r2SCAN predicts that Ba3ZnAs2O (space group P4/mmm) (at 2 GPa) has an electron effective mass of 0.45 mₑ.